Relaxed structures from a DFT study of interstitial Si near the interface of HfO2/SiO2 on Si(001)

They can include metastable forms and reference structures, such as a clean host or a free molecule. Learned potentials proposed many of the starting structures, and made any amorphous part.

A periodic cell (H4Hf33O130Si123, charge +1, net moment 1 μB), relaxed in r2SCAN:
290
Lattice="10.8885 0 0 0 10.8885 0 1.0762 -0.3654 37.9438" pbc="T T T"
O 2.859 2.71 0.137
O 8.322 8.093 0.195
Si 9.466 9.248 0.249
Si 4.037 3.836 0.271
Si 1.595 1.713 0.4
Si 2.008 7.028 0.355
Si 4.108 9.368 0.402
Si 7.518 1.78 0.542
Si 7.207 6.948 0.483
Si 9.189 3.563 0.585
Si 0.249 8.129 1.528
Si 2.831 0.033 1.599
Si 5.683 2.762 1.635
Si 8.49 0.004 1.696
Si 3.034 5.445 1.704
Si 5.638 8.175 1.728
Si 0.106 2.748 1.838
Si 8.315 5.364 1.786
Si 4.279 1.36 2.96
Si 9.792 6.777 2.985
Si 1.536 9.512 2.987
Si 7.04 9.557 3.029
Si 1.567 4.141 3.055
Si 6.933 4.082 3.147
Si 4.347 6.785 3.115
Si 9.789 1.278 3.179
Si 5.637 0.01 4.37
Si 2.935 2.722 4.361
Si 8.357 2.688 4.43
Si 0.222 5.473 4.428
Si 2.92 8.171 4.376
Si 8.41 8.152 4.355
Si 5.651 5.449 4.522
Si 0.263 10.821 4.481
Si 6.989 1.344 5.773
Si 1.614 1.358 5.777
Si 4.256 4.063 5.793
Si 9.742 4.075 5.764
Si 1.576 6.826 5.774
Si 7.062 6.823 5.792
Si 4.294 9.527 5.752
Si 9.742 9.482 5.785
Si 2.96 0.003 7.148
Si 8.37 -0.021 7.109
Si 0.223 2.713 7.126
Si 5.644 2.712 7.129
Si 8.399 5.437 7.148
Si 2.916 5.453 7.131
Si 5.669 8.178 7.134
Si 0.215 8.144 7.154
Si 9.727 1.344 8.471
Si 4.324 1.359 8.518
Si 1.57 4.096 8.496
Si 7.006 4.072 8.482
Si 4.295 6.798 8.487
Si 9.75 6.792 8.526
Si 1.579 9.516 8.491
Si 7.038 9.531 8.507
Si 11.07 -0.036 9.829
Si 8.353 2.698 9.837
Si 2.964 2.756 9.839
Si 5.655 5.434 9.848
Si 5.701 0.008 9.874
Si 11.1 5.433 9.882
Si 2.952 8.169 9.858
Si 8.387 8.163 9.879
Si 1.579 1.35 11.088
Si 9.695 4.059 11.191
Si 1.568 6.823 11.222
Si 6.997 6.799 11.214
Si 4.356 9.521 11.208
Si 7.036 1.36 11.282
Si 4.327 4.095 11.261
Si 9.728 9.522 11.274
Si 2.97 0.051 12.438
Si 11.076 2.639 12.432
Si 8.345 5.446 12.564
Si 2.953 5.497 12.574
Si 5.699 8.166 12.633
Si 11.122 8.177 12.627
Si 8.356 -0.029 12.678
Si 5.676 2.722 12.66
Si 1.53 4.037 13.709
Si 1.723 9.561 13.831
Si 4.285 1.313 13.941
Si 9.829 1.293 13.931
Si 9.721 6.775 13.948
Si 7.084 4.054 14.041
Si 4.228 6.904 14.016
Si 7.02 9.511 14.128
Si 2.635 2.527 15.07
Si 10.949 5.164 15.095
Si 0.599 0.175 15.194
Si 8.791 2.905 15.228
Si 5.839 5.703 15.188
Si 3.385 8.735 15.334
Si 5.13 10.416 15.253
Si 8.272 7.913 15.434
O 1.586 1.406 15.634
O 9.879 4.047 15.714
O 6.885 6.939 15.845
H 0.859 5.816 16.156
O 3.072 3.366 16.402
O 8.219 2.127 16.548
H 5.443 -0.031 16.644
O 11.216 10.276 16.608
O 5.186 5.698 16.833
O 2.516 8.675 16.763
O 8.888 8.119 16.943
Si 5.554 7.544 17.094
O 6.431 3.588 17.636
Si 1.299 9.402 17.595
Si 2.562 3.402 17.947
Si 7.817 2.758 17.988
O 10.024 5.953 17.953
O 1.039 3.997 18.052
Si 5.323 4.633 18.151
Si 9.784 7.538 18.2
O 11.218 8.277 18.239
O 9.154 3.555 18.477
O 2.685 1.941 18.592
O 3.814 4.269 18.587
Si 10.471 4.534 18.633
O 1.967 10.308 18.752
O 7.303 1.677 19.042
O 6.037 5.47 19.306
Si 2.079 0.816 19.587
O 8.979 7.775 19.606
O 0.577 1.349 19.922
O 6.642 10.177 19.995
O 10.708 4.786 20.193
Si 7.489 0.659 20.291
O 9.1 0.405 20.368
O 2.943 0.656 20.929
Si 6.404 5.206 20.875
Si 10.365 1.114 21.062
O 7.84 4.557 21.152
Si 9.195 8.052 21.203
Hf 5.984 8.886 21.322
O 5.262 4.196 21.451
O 6.38 6.721 21.465
O 10.373 9.019 21.518
O 3.248 5.817 21.63
O 7.072 1.275 21.706
O 4.135 8.292 21.83
O 10.029 2.493 21.918
Hf 9.749 4.533 21.851
O 7.858 8.633 22.032
O 9.329 6.647 22.06
O 1.545 7.77 22.11
O 2.84 3.201 22.203
Si 3.868 4.433 22.207
O 10.963 0.326 22.345
Si 3.006 7.249 22.336
O 5.348 10.359 22.589
Hf 3.185 1.11 22.867
Hf 0.679 9.289 23.099
O 11.31 4.874 23.156
Hf 7.588 6.719 23.316
O 2.566 10.017 23.319
Hf 6.533 0.913 23.595
O 4.91 2.054 23.646
O 1.568 1.848 23.74
O 3.812 4.708 23.844
O 6.47 5.103 23.765
O 8.864 4.908 23.937
Hf 10.415 1.584 23.979
O 8.383 2.03 24.024
O 3.332 7.281 24.015
O 5.872 7.689 24
Hf 4.42 9.259 24.134
Hf 1.859 3.858 24.195
O 11.451 7.856 24.619
O 10.624 10.636 24.732
Hf 10.419 6.06 24.751
O 8.725 7.476 24.796
O 6.218 10.166 24.894
Hf 7.49 3.664 24.963
Hf 5.035 5.997 24.957
O 3.731 0.407 25.105
O 10.997 3.126 25.267
O 1.373 5.518 25.486
O 6.567 1.693 25.615
O 5.598 4.095 25.83
O 2.726 3.039 25.902
Hf 4.593 2.273 25.995
Hf 2.132 7.361 25.966
O 3.703 8.786 26.022
O 6.685 6.286 26.308
O 3.744 6.061 26.495
O 8.596 9.75 26.535
O 9.784 6.019 26.624
Hf 8.278 7.587 26.8
Hf 10.494 10.452 26.779
Hf 6.782 10.615 26.775
O 1.455 0.8 26.861
O 7.993 3.758 26.867
O 1.234 9.128 26.857
Hf 3.002 10.47 26.903
O 9.926 1.488 27.007
Hf 0.938 2.734 27.155
O 4.764 0.674 27.409
O 6.48 8.775 27.581
Hf 6.471 4.85 27.816
O 5.015 3.252 28.059
O 1.89 6.942 28.053
O 9.909 7.933 28.087
O 7.338 1.051 28.219
O 10.389 3.927 28.207
O 2.292 3.786 28.314
Hf 8.864 2.504 28.363
Hf 3.255 5.551 28.467
O 7.968 6.125 28.527
Hf 9.906 5.853 28.777
O 5.177 6.258 28.832
O 2.74 9.7 28.864
O 10.592 10.356 28.866
Hf 11.664 8.53 28.984
Hf 5.653 1.716 29.24
O 0.924 1.879 29.342
O 7.256 3.444 29.386
Hf 5.748 8.229 29.392
O 5.429 10.419 29.727
O 3.732 1.464 29.884
O 11.07 6.921 30.12
Hf 2.372 2.944 30.202
O 9.275 1.905 30.262
O 2.951 5.077 30.372
O 7.348 8.123 30.388
Hf 3.59 10.32 30.514
Hf 10.883 0.505 30.582
O 9.507 4.673 30.739
O 4.361 8.398 30.855
O 0.878 9.362 30.887
O 5.819 2.511 31.228
Hf 7.901 3.247 31.38
O 1.939 0.848 31.598
O 1.04 3.694 31.615
Si 10.559 4.494 31.947
Si 7.691 8.38 31.948
O 3.469 3.347 32.092
O 7.059 4.928 32.075
Hf 11.147 7.852 32.14
O 9.155 7.825 32.21
O 9.863 0.105 32.267
O 2.374 7.193 32.255
O 7.454 9.938 32.279
Si 4.815 2.582 32.517
Hf 2.493 5.167 32.451
O 7.775 1.696 32.598
O 11.216 5.798 32.626
O 3.205 9.818 32.673
O 6.478 7.584 32.782
Si 8.384 0.24 32.9
O 4.26 1.093 32.889
O 4.709 5.924 32.944
Si 2.744 0.458 32.983
O 9.752 3.569 33.048
Hf 4.041 7.927 32.953
Si 6.358 5.924 33.102
O 5.43 3.302 33.846
O 11.184 8.704 33.93
O 1.923 0.751 34.308
O 2.423 5.179 34.412
O 8.23 0.053 34.523
O 7.171 5.813 34.513
Si 9.971 3.416 34.709
O 3.398 7.599 34.808
O 11.495 2.856 35.057
O 8.773 2.491 35.238
O 9.245 7.445 35.243
O 3.474 2.523 35.327
O 9.629 4.89 35.267
Si 1.945 1.933 35.431
Si 5.099 2.782 35.372
Si 2.426 6.433 35.432
Si 10.742 8.118 35.358
Si 7.795 1.225 35.545
O 6.183 1.555 35.525
Si 8.477 6.035 35.467
O 11.809 6.96 35.73
O 5.428 3.792 36.614
O 10.797 9.204 36.599
O 1.854 1.248 36.9
O 2.862 5.867 36.897
O 8.155 0.762 37.044
O 7.865 5.964 36.973
H 5.836 9.577 37.138
H 10.756 3.63 37.205
O 4.102 7.867 37.87

A periodic cell (H4Hf33O130Si123, charge -2), relaxed in r2SCAN:
290
Lattice="10.8885 0 0 0 10.8885 0 1.0762 -0.3654 37.9438" pbc="T T T"
O 2.85 2.738 0.154
O 8.307 8.124 0.191
Si 9.458 9.273 0.246
Si 4.032 3.861 0.285
Si 1.59 1.738 0.42
Si 1.997 7.046 0.36
Si 4.095 9.391 0.396
Si 7.193 6.978 0.48
Si 7.507 1.798 0.557
Si 9.176 3.577 0.591
Si 0.233 8.145 1.519
Si 2.821 0.051 1.595
Si 5.67 2.78 1.637
Si 8.48 0.021 1.698
Si 3.02 5.467 1.708
Si 5.623 8.199 1.721
Si 0.091 2.766 1.845
Si 8.299 5.385 1.773
Si 4.263 1.377 2.954
Si 9.773 6.794 2.971
Si 1.518 9.528 2.971
Si 7.023 9.575 3.022
Si 6.917 4.106 3.134
Si 1.549 4.162 3.053
Si 4.331 6.811 3.107
Si 9.771 1.295 3.179
Si 2.913 2.735 4.345
Si 8.388 8.162 4.335
Si 5.614 0.024 4.356
Si 8.331 2.705 4.411
Si 0.196 5.489 4.414
Si 2.895 8.189 4.356
Si 5.631 5.467 4.499
Si 0.244 10.83 4.461
Si 6.961 1.363 5.749
Si 9.713 4.087 5.742
Si 1.55 6.845 5.75
Si 4.265 9.54 5.731
Si 1.59 1.366 5.752
Si 4.236 4.08 5.761
Si 7.039 6.832 5.768
Si 9.717 9.492 5.757
Si 2.926 0.011 7.12
Si 8.341 -0.01 7.066
Si 5.609 2.726 7.095
Si 11.079 2.716 7.086
Si 8.367 5.442 7.121
Si 2.893 5.466 7.086
Si 5.637 8.181 7.092
Si 11.07 8.154 7.122
Si 9.693 1.349 8.431
Si 1.545 4.104 8.43
Si 4.267 6.804 8.449
Si 7.003 9.538 8.447
Si 4.283 1.377 8.478
Si 6.971 4.074 8.452
Si 9.715 6.802 8.488
Si 1.541 9.524 8.458
Si 5.662 0.011 9.799
Si 11.025 -0.032 9.79
Si 8.316 2.69 9.795
Si 2.916 2.772 9.79
Si 5.617 5.436 9.811
Si 11.078 5.426 9.806
Si 2.916 8.171 9.809
Si 8.337 8.174 9.822
Si 1.522 1.372 11.039
Si 9.672 4.068 11.111
Si 4.319 9.538 11.137
Si 6.993 1.328 11.22
Si 4.279 4.093 11.215
Si 1.54 6.802 11.153
Si 6.958 6.813 11.161
Si 9.67 9.524 11.226
Si 2.935 0.078 12.359
Si 11.001 2.638 12.393
Si 2.913 5.502 12.538
Si 8.348 5.456 12.466
Si 11.064 8.14 12.528
Si 5.644 2.699 12.572
Si 5.637 8.18 12.56
Si 8.28 -0.061 12.654
Si 1.478 4.03 13.649
Si 1.63 9.572 13.677
Si 4.25 1.312 13.889
Si 9.711 1.313 13.902
Si 7.031 4.098 13.858
Si 9.681 6.791 13.896
Si 4.204 6.918 13.954
Si 6.953 9.448 14.109
Si 2.559 2.497 15.002
Si 10.895 5.161 15.035
Si 0.493 0.138 15.081
Si 5.799 5.664 15.095
Si 8.651 2.969 15.17
Si 3.243 8.769 15.173
Si 5.058 10.39 15.19
Si 8.146 7.783 15.432
O 1.527 1.327 15.477
O 9.795 4.066 15.626
O 6.94 6.704 15.667
H 0.808 5.786 16.108
O 4.965 4.935 16.266
O 2.862 3.287 16.363
O 8.015 2.273 16.495
O 11.145 10.24 16.495
H 5.336 -0.075 16.591
O 2.455 8.68 16.633
O 8.837 8.078 16.893
Si 1.243 9.384 17.489
Si 2.456 3.407 17.922
Si 5.16 4.714 17.891
O 10.026 5.946 17.931
Si 7.719 2.767 18.027
O 6.279 3.496 18.001
O 0.918 3.948 18.039
O 11.181 8.259 18.134
Si 9.736 7.519 18.155
O 9.079 3.563 18.455
O 3.66 4.34 18.486
O 2.609 1.947 18.58
Si 10.388 4.523 18.632
O 1.91 10.306 18.635
Si 6.51 6.224 18.821
O 7.486 1.525 19
O 5.714 7.639 19.289
Si 2.002 0.789 19.515
O 9.074 7.83 19.616
O 11.374 1.269 19.868
O 6.593 10.231 20.127
O 10.632 4.763 20.196
Si 7.492 0.647 20.354
O 9.076 0.31 20.583
O 2.846 0.612 20.868
Si 6.48 5.079 20.852
Hf 5.947 8.549 20.941
Si 10.387 1.058 21.11
Si 9.184 8.011 21.231
O 5.279 4.086 21.438
O 7.856 4.387 21.392
O 7.048 1.397 21.705
O 3.353 5.847 21.691
O 6.306 6.51 21.693
O 10.324 8.974 21.683
Hf 9.766 4.495 21.899
O 7.766 8.496 21.928
O 10.115 2.454 21.961
O 9.331 6.592 22.07
O 1.642 7.803 22.136
O 4.253 8.35 22.058
O 2.843 3.219 22.204
Si 3.924 4.413 22.218
O 11.083 0.307 22.365
Si 3.085 7.257 22.425
O 5.019 -0.187 22.698
Hf 3.236 1.031 22.771
O 11.354 4.886 23.192
Hf 0.713 9.273 23.163
Hf 7.582 6.657 23.343
O 2.56 10.033 23.408
Hf 6.483 0.972 23.541
O 4.882 2.186 23.718
O 1.645 1.84 23.803
O 3.859 4.679 23.88
O 6.51 5.025 23.928
Hf 10.487 1.578 23.985
O 8.912 4.907 24.018
O 8.462 2.044 24.074
O 3.366 7.246 24.095
Hf 4.518 9.273 24.107
Hf 1.896 3.846 24.186
O 5.926 7.636 24.165
O 11.498 7.857 24.683
Hf 10.471 6.063 24.78
O 8.766 7.488 24.82
O 6.339 10.178 24.805
O 10.655 10.633 24.769
Hf 5.071 5.97 25.032
Hf 7.563 3.64 25.054
O 3.801 0.41 25.159
O 11.02 3.133 25.289
O 1.41 5.524 25.53
O 6.595 1.705 25.596
Hf 4.558 2.287 25.79
O 2.728 3.083 25.96
O 5.63 4.07 26.041
Hf 2.198 7.368 26.017
O 3.741 8.833 26.029
O 6.726 6.323 26.414
O 3.791 6.076 26.561
O 8.634 9.794 26.563
Hf 6.859 -0.189 26.706
O 9.796 6.022 26.654
Hf 8.321 7.613 26.791
Hf 10.555 10.457 26.802
O 1.48 0.82 26.89
O 1.303 9.157 26.898
Hf 3.063 10.522 26.912
O 8.025 3.782 26.968
O 9.95 1.488 27.057
Hf 0.954 2.762 27.158
O 4.722 0.936 27.435
O 6.467 8.903 27.564
Hf 6.521 4.937 27.934
O 1.97 6.947 28.106
O 9.997 7.968 28.058
O 7.297 1.13 28.215
O 10.407 3.933 28.247
Hf 8.892 2.509 28.397
O 2.238 3.839 28.361
O 4.904 3.696 28.529
Hf 3.394 5.513 28.515
O 8.046 6.177 28.616
Hf 9.969 5.879 28.767
O 5.234 6.431 28.897
O 2.81 9.735 28.889
O 10.641 10.364 28.904
Hf 0.859 8.537 28.986
Hf 5.612 1.871 29.221
O 0.942 1.893 29.402
O 7.303 3.458 29.442
Hf 5.765 8.382 29.383
O 5.42 10.528 29.744
O 3.734 1.528 29.948
O 11.088 6.961 30.148
Hf 2.38 3.002 30.213
O 9.289 1.894 30.312
O 2.917 5.155 30.417
O 7.384 8.252 30.365
Hf 3.598 10.388 30.549
Hf 10.913 0.515 30.602
O 9.541 4.672 30.783
O 4.413 8.494 30.92
O 0.958 9.383 30.907
O 5.866 2.499 31.282
Hf 7.937 3.247 31.405
O 1.954 0.866 31.651
O 1.072 3.711 31.683
Si 7.717 8.429 31.931
Si 10.588 4.517 31.987
O 3.515 3.405 32.096
O 7.081 4.937 32.088
Hf 11.172 7.883 32.126
O 9.176 7.868 32.204
O 9.897 0.097 32.306
O 2.396 7.235 32.286
O 7.467 9.971 32.332
Si 4.838 2.615 32.536
Hf 2.517 5.204 32.462
O 7.83 1.725 32.675
O 11.237 5.833 32.652
O 6.516 7.605 32.756
O 3.23 9.854 32.751
Si 8.423 0.258 32.937
Si 2.754 0.487 33.029
O 4.26 1.147 32.953
O 4.735 5.961 32.96
Hf 4.067 7.97 32.954
O 9.782 3.6 33.101
Si 6.383 5.955 33.088
O 5.444 3.339 33.873
O 11.201 8.733 33.935
O 1.921 0.783 34.349
O 2.443 5.204 34.436
O 7.19 5.851 34.509
O 8.268 0.068 34.565
Si 9.986 3.448 34.749
O 3.43 7.628 34.835
O 11.51 2.897 35.104
O 8.796 2.518 35.292
O 9.635 4.92 35.313
O 9.263 7.473 35.252
O 3.485 2.55 35.364
Si 5.111 2.809 35.385
Si 2.45 6.465 35.437
Si 10.762 8.146 35.355
O 6.198 1.582 35.54
Si 1.954 1.967 35.459
Si 8.484 6.07 35.471
Si 7.811 1.248 35.562
O 11.832 6.998 35.746
O 5.437 3.815 36.633
O 10.799 9.233 36.601
O 1.852 1.272 36.924
O 2.865 5.882 36.907
O 7.846 6.008 36.968
O 8.144 0.772 37.065
H 5.816 9.596 37.127
H 10.751 3.638 37.213
O 4.087 7.89 37.876

A periodic cell (H4Hf33O130Si123, charge +2), relaxed in r2SCAN:
290
Lattice="10.8885 0 0 0 10.8885 0 1.0762 -0.3654 37.9438" pbc="T T T"
O 2.863 2.7 0.155
O 8.328 8.084 0.216
Si 9.47 9.24 0.246
Si 4.04 3.829 0.266
Si 2.014 7.018 0.345
Si 1.595 1.705 0.393
Si 4.117 9.36 0.397
Si 7.523 1.772 0.531
Si 7.21 6.937 0.479
Si 9.195 3.554 0.579
Si 0.256 8.117 1.529
Si 2.836 0.022 1.597
Si 5.688 2.752 1.634
Si 8.491 -0.004 1.696
Si 3.035 5.436 1.706
Si 5.643 8.165 1.732
Si 0.107 2.736 1.84
Si 8.32 5.351 1.787
Si 4.285 1.347 2.955
Si 9.797 6.764 2.98
Si 1.544 9.498 2.985
Si 7.046 9.545 3.028
Si 1.571 4.127 3.051
Si 6.938 4.07 3.146
Si 4.35 6.774 3.113
Si 9.792 1.265 3.178
Si 5.641 -0.003 4.372
Si 2.94 2.708 4.361
Si 8.361 2.675 4.434
Si 0.225 5.457 4.429
Si 8.416 8.138 4.355
Si 2.924 8.157 4.382
Si 5.654 5.435 4.522
Si 0.268 10.806 4.48
Si 1.619 1.342 5.774
Si 6.994 1.328 5.774
Si 4.261 4.048 5.791
Si 9.748 4.059 5.765
Si 1.578 6.809 5.776
Si 7.066 6.809 5.788
Si 4.301 9.512 5.754
Si 9.749 9.466 5.785
Si 2.964 -0.013 7.15
Si 8.377 -0.037 7.111
Si 0.229 2.695 7.129
Si 5.648 2.697 7.132
Si 2.921 5.434 7.134
Si 8.402 5.422 7.148
Si 5.677 8.161 7.138
Si 0.216 8.126 7.16
Si 4.332 1.339 8.518
Si 9.735 1.325 8.473
Si 1.578 4.072 8.499
Si 7.014 4.054 8.482
Si 4.302 6.778 8.488
Si 9.752 6.769 8.528
Si 1.586 9.497 8.49
Si 7.052 9.51 8.509
Si 11.078 -0.059 9.834
Si 2.971 2.73 9.848
Si 8.361 2.68 9.84
Si 5.714 -0.011 9.872
Si 5.66 5.415 9.855
Si 11.103 5.408 9.88
Si 2.957 8.149 9.86
Si 8.394 8.141 9.894
Si 1.577 1.33 11.096
Si 9.695 4.045 11.194
Si 1.567 6.8 11.216
Si 6.993 6.782 11.225
Si 4.362 9.508 11.198
Si 7.045 1.341 11.28
Si 4.336 4.071 11.263
Si 9.741 9.502 11.284
Si 2.984 0.032 12.446
Si 11.076 2.619 12.443
Si 8.351 5.432 12.572
Si 2.937 5.466 12.567
Si 11.135 8.146 12.644
Si 5.692 8.165 12.648
Si 8.369 -0.043 12.679
Si 5.684 2.695 12.664
Si 1.534 4.007 13.72
Si 1.786 9.497 13.832
Si 9.862 1.243 13.938
Si 4.298 1.29 13.95
Si 7.124 4 14.036
Si 9.727 6.744 13.967
Si 4.244 6.842 13.994
Si 7.035 9.506 14.133
Si 2.648 2.503 15.083
Si 10.961 5.134 15.118
Si 0.644 0.118 15.207
Si 5.855 5.632 15.161
Si 8.821 2.852 15.255
Si 5.168 10.42 15.289
Si 8.275 7.904 15.438
Si 3.45 8.699 15.415
O 1.608 1.366 15.631
O 9.895 4.009 15.723
O 6.826 6.956 15.813
H 0.873 5.792 16.172
O 3.069 3.351 16.408
O 8.206 2.106 16.567
O 11.226 10.237 16.613
H 5.484 -0.031 16.679
O 5.171 5.689 16.806
O 2.527 8.66 16.798
Si 5.532 7.495 17.029
O 8.863 8.086 16.953
O 6.444 3.612 17.643
Si 1.296 9.378 17.63
O 10.009 5.929 17.946
Si 7.812 2.749 18.01
Si 2.557 3.387 17.959
O 1.037 3.986 18.052
Si 5.318 4.636 18.162
Si 9.772 7.511 18.216
O 11.211 8.244 18.238
O 9.161 3.53 18.482
O 2.68 1.923 18.59
O 3.812 4.263 18.584
Si 10.47 4.52 18.648
O 1.953 10.297 18.771
O 7.265 1.675 19.051
O 6.014 5.528 19.285
Si 2.07 0.812 19.605
O 8.964 7.764 19.608
O 0.569 1.349 19.924
O 6.625 10.167 20.002
O 10.712 4.791 20.198
O 9.089 0.414 20.339
Si 7.473 0.648 20.297
O 2.942 0.655 20.936
Si 6.404 5.241 20.861
Si 10.346 1.118 21.058
O 7.839 4.575 21.102
Si 9.192 8.062 21.207
O 5.261 4.225 21.425
Hf 5.971 8.908 21.371
O 6.391 6.749 21.456
O 10.383 9.023 21.486
O 3.236 5.825 21.624
O 7.073 1.259 21.716
O 4.117 8.295 21.759
O 10.011 2.501 21.903
Hf 9.736 4.539 21.856
O 7.869 8.653 22.044
O 9.325 6.656 22.059
O 1.536 7.775 22.109
O 2.857 3.204 22.196
Si 3.871 4.448 22.2
O 10.931 0.328 22.344
Si 3.003 7.265 22.32
O 5.304 10.393 22.61
Hf 3.195 1.115 22.874
O 11.304 4.874 23.148
Hf 0.672 9.295 23.093
Hf 7.59 6.745 23.323
O 2.556 10.021 23.318
Hf 6.531 0.924 23.614
O 1.563 1.853 23.721
O 4.912 2.074 23.662
O 3.812 4.726 23.835
O 6.468 5.126 23.754
O 8.86 4.92 23.927
Hf 10.411 1.593 23.979
O 8.379 2.047 24.023
O 3.338 7.31 24
O 5.865 7.723 23.968
Hf 1.861 3.864 24.186
Hf 4.402 9.289 24.167
O 11.447 7.865 24.616
Hf 10.42 6.067 24.748
O 10.624 10.648 24.733
O 8.729 7.491 24.796
Hf 5.032 6.018 24.946
O 6.223 10.177 24.901
Hf 7.485 3.681 24.96
O 3.732 0.403 25.102
O 11.001 3.135 25.261
O 1.376 5.527 25.473
O 6.57 1.707 25.622
O 5.595 4.113 25.823
O 2.725 3.045 25.89
Hf 4.594 2.29 26
Hf 2.127 7.37 25.966
O 3.702 8.791 26.042
O 6.684 6.303 26.293
O 3.741 6.072 26.485
O 8.597 9.761 26.537
O 9.788 6.029 26.62
Hf 8.28 7.599 26.802
Hf 10.494 10.465 26.779
Hf 6.785 10.624 26.785
O 1.457 0.812 26.861
O 7.992 3.773 26.862
O 1.232 9.138 26.858
Hf 2.998 10.481 26.919
O 9.926 1.501 27.005
Hf 0.936 2.746 27.151
O 4.763 0.685 27.409
O 6.484 8.782 27.583
Hf 6.47 4.865 27.808
O 1.883 6.947 28.048
O 5.017 3.262 28.05
O 9.907 7.94 28.09
O 7.34 1.061 28.223
O 10.39 3.938 28.205
O 2.297 3.792 28.306
Hf 8.863 2.517 28.361
Hf 3.254 5.56 28.46
O 7.966 6.137 28.518
Hf 9.905 5.863 28.777
O 5.175 6.268 28.825
O 2.737 9.708 28.869
O 10.592 10.365 28.865
Hf 11.662 8.539 28.984
Hf 5.653 1.727 29.237
O 0.923 1.889 29.339
O 7.253 3.457 29.382
Hf 5.75 8.235 29.392
O 5.431 10.425 29.723
O 3.733 1.472 29.883
O 11.069 6.929 30.122
Hf 2.371 2.952 30.196
O 9.272 1.916 30.261
O 2.948 5.086 30.366
O 7.349 8.123 30.39
Hf 3.595 10.328 30.516
Hf 10.883 0.514 30.579
O 9.505 4.682 30.74
O 4.365 8.405 30.858
O 11.761 9.37 30.888
O 5.821 2.517 31.226
Hf 7.9 3.254 31.376
O 1.939 0.856 31.597
O 1.041 3.703 31.612
Si 10.559 4.502 31.945
Si 7.69 8.387 31.948
O 3.47 3.356 32.088
O 7.06 4.934 32.078
Hf 11.145 7.859 32.136
O 9.154 7.835 32.218
O 9.863 0.113 32.265
O 2.374 7.201 32.255
O 7.451 9.947 32.273
Hf 2.493 5.175 32.443
Si 4.814 2.589 32.513
O 7.776 1.707 32.603
O 11.216 5.805 32.626
O 3.206 9.825 32.674
O 6.479 7.592 32.787
Si 8.383 0.248 32.894
O 4.258 1.102 32.891
O 4.709 5.931 32.944
Si 2.742 0.465 32.98
O 9.757 3.573 33.049
Hf 4.042 7.934 32.951
Si 6.357 5.932 33.101
O 5.429 3.306 33.845
O 11.189 8.704 33.934
O 1.923 0.755 34.308
O 2.421 5.179 34.409
O 8.231 0.053 34.518
O 7.17 5.817 34.515
Si 9.973 3.418 34.706
O 3.4 7.601 34.812
O 11.496 2.86 35.064
O 8.78 2.491 35.246
O 3.476 2.523 35.339
O 9.63 4.889 35.273
O 9.248 7.445 35.254
Si 1.945 1.937 35.427
Si 5.101 2.782 35.365
Si 2.429 6.432 35.425
Si 10.746 8.114 35.356
Si 7.798 1.226 35.536
O 6.187 1.558 35.527
Si 8.477 6.034 35.463
O 11.814 6.961 35.743
O 5.428 3.788 36.617
O 10.797 9.2 36.603
O 1.853 1.248 36.901
O 2.867 5.86 36.892
O 8.154 0.756 37.039
O 7.867 5.959 36.974
H 5.848 9.569 37.137
H 10.772 3.631 37.207
O 4.111 7.858 37.878
